r2SCAN molecular dynamics gives the recoil ejection of SiH from the surface of Si(110), with one H on each top Si atom (kick 25° from the outward normal at a random open azimuth to the group SiH as a whole, which has 3 Si-Si bonds to the surface and whose Si lies 1.22 Å below the highest atom, 1.25 nm² cell at 0 K, one trajectory after a recoil of 11.61 eV) a normal kinetic energy of SiH at 7.28 fs of 8.50 eV, a normal kinetic energy of SiH at 13.63 fs of 7.04 eV, a normal kinetic energy of SiH at 21.46 fs of 5.36 eV, a normal kinetic energy of SiH at 30.11 fs of 3.97 eV, a normal kinetic energy of SiH at 40.53 fs of 3.06 eV and a normal kinetic energy of SiH at 53.05 fs of 2.26 eV.